DFT results

At the r2SCAN level, rhombohedral As2BaHf (space group R-3m) shows a DOS within ~0.2 eV of EF of 0.127 states/eV per atom.
At the PBEsol level, Sm3CoSn (space group Pm-3m) (on the lattice of La3CoSn) (remark: doubtful) shows a DOS within ~0.2 eV of EF of 6.441 states/eV per atom, a spin polarisation near the Fermi level of 95.69 % and a largest single-site spin moment (m_max) of 5.502 Bohr magnetons.
According to HSE06, ThSi2-type YSi2 (space group I41/amd) (+0.5% biaxial strain in the (001) plane) has a DOS within ~0.2 eV of EF of 0.293 states/eV per atom, a total energy per atom referenced to zero strain of 0.665 meV per atom and a mean in-plane stress (negative in compression) of 0.740 GPa.
At the HISS level, orthorhombic TaW3 (space group Immm) (+2% (001) biaxial strain, out-of-plane dimension fixed) shows a DOS within ~0.2 eV of EF of 0.294 states/eV per atom, an average Fermi velocity of 7.741 10⁵ m/s, a total energy per atom referenced to zero strain of 27.59 meV per atom and a mean in-plane stress (negative in compression) of 12.98 GPa.
According to PBEsol+SOC, NbFeCoSi (space group F-43m) has a DOS within ~0.2 eV of EF of 0.322 states/eV per atom, a largest single-site spin moment (m_max) of 1.089 Bohr magnetons and a maximum absolute local orbital moment of 0.038 Bohr magnetons.
At the r2SCAN+D3(BJ) level, tetragonal NbO4Sr2 (space group I4/mmm) (10 GPa) shows a DOS within ~0.2 eV of EF of 0.373 states/eV per atom.
At the OFR2 level, tetragonal Cr2HfN (space group P4/nmm) shows a DOS within ~0.2 eV of EF of 0.516 states/eV per atom.
According to PBEsol, tetragonal Re3Ta (space group P4/nmm) has a DOS within ~0.2 eV of EF of 0.728 states/eV per atom, an arithmetic mean of the Voigt and Reuss shear moduli of 143.2 GPa, a modulus of elasticity (Hill average) of 376.2 GPa, a stiffness matrix element C11 of 488.7 GPa, a stiffness matrix element C12 of 260.8 GPa and a stiffness matrix element C13 of 263.3 GPa.
According to PBEsol, hexagonal titanium nitride (space group P6_3/mmc) (initial structure: P63/mmc) has a DOS within ~0.2 eV of EF of 0.489 states/eV per atom, an average Fermi velocity of 4.850 10⁵ m/s, a direction-averaged Drude plasma frequency of 5.637 eV, an in-plane Drude plasma frequency of 5.253 eV, a free-carrier plasma energy in the c direction of 6.338 eV and an orientation-averaged ρλ product of 8.487 10⁻¹⁶ Ω m². Experimentally, TiN (Fm-3m) has a plasma energy of 7 eV.
According to r2SCAN, trigonal BaLaSb2Zn2 (space group P-3m1) has a DOS within ~0.2 eV of EF of 0.557 states/eV per atom, a direction-averaged Drude plasma frequency of 2.920 eV, an in-plane Drude plasma frequency of 2.902 eV, a free-carrier plasma energy in the c direction of 2.956 eV, an orientation-averaged ρλ product of 25.08 10⁻¹⁶ Ω m² and a ρλ perpendicular to the c-axis of 27.29 10⁻¹⁶ Ω m².
According to MS2, NbS (space group P-6m2) has a DOS within ~0.2 eV of EF of 0.626 states/eV per atom and an average Fermi velocity of 5.809 10⁵ m/s.
At the LDA level, orthorhombic ordered Ge0.25Sn0.625Si0.125 (space group Cmm2) ((001) biaxial strain, ε = -3%) shows a DOS within ~0.2 eV of EF of 0.120 states/eV per atom.